Computed values

- Ag1 B1 F4 (space group Pnma, #62), (2 1 0) facet, F termination above F, F and AgBF, from the bulk band edges: DFT-r2SCAN ionization potential 7.93 eV
- B1 Cr1 O4 Pb1 (space group Pnma, #62), (1 0 0) facet, O (out of 3 O) termination above B, 2 O (out of 3 O) and O, from the bulk band edges: r2SCAN+U ionization potential 6.19 eV
- Fe1 H8 Mg2 Na2 (space group Pbam, #55), (1 0 0) facet, 2 H termination above H, from the bulk band edges: DFT-r2SCAN ionization potential 4.34 eV
- La2GaN3 (space group C2/c), (010) surface, ending in half a plane of Ga4N2 over La2N3, from the bulk band edges: DFT-r2SCAN ionization potential 3.97 eV
- H1 Na1 (space group Fm-3m, #225), (2 1 0) facet, half a plane of H1 Na1 termination above H1 Na1, from the bulk band edges: DFT-r2SCAN ionization potential 4.64 eV
- In6 O12 Te1 (space group R-3, #148), (21-34) facet, O termination above In6TeO10, from the bulk band edges: DFT-r2SCAN ionization potential 6.92 eV
- wurtzite-derived Mg2SbN3 (space group Cmc21), (010) surface, ending in Mg2SbN3 over Mg2SbN3, from the bulk band edges: DFT-HSE06 ionization potential 5.86 eV
- Ca1 F6 Mn1 (space group Fm-3m, #225), (1 0 0) facet, F termination above CaMnF4, from the bulk band edges: DFT-HSE06 ionization potential 10.94 eV
- Ag2 Si1 Te4 Zn1 (space group I-4, #82), (1 1 2) facet, Te termination above Ag2ZnSi, from the bulk band edges: DFT-HSE06 ionization potential 6.23 eV
- Ba2 Fe1 O4 (space group P2_1/c, #14), (0 0 1) facet, Ba termination above O, from the bulk band edges: r2SCAN+U ionization potential 3.70 eV
- hexagonal LaBr3, (11-20) facet, Br termination above Br, from the bulk band edges: r2SCAN+rVV10 ionization potential 7.46 eV
- CaZr(AsO4)2 (space group I-4m2), (100) surface, ending in O over O and CaZrAs2O4, from the bulk band edges: DFT-r2SCAN ionization potential 8.18 eV
- Mg1 O3 Pd1 (space group R3c, #161), (10-14) facet, half a plane of O termination above O and Pd, from the bulk band edges: DFT-HSE06 ionization potential 8.12 eV
- Ba1 S4 Sn2 (space group Pnma, #62), (1 0 0) facet, Ba termination above 2 S, from the bulk band edges: DFT-HSE06 ionization potential 4.51 eV
- S3 Sb2 (space group P2_1/m, #11), (1 0 1) facet, S termination above Sb, from the bulk band edges: DFT-HSE06 ionization potential 5.39 eV
- LaCrS3 (space group Pnma), (001) surface, ending in S over La, from the bulk band edges: DFT-r2SCAN ionization potential 4.74 eV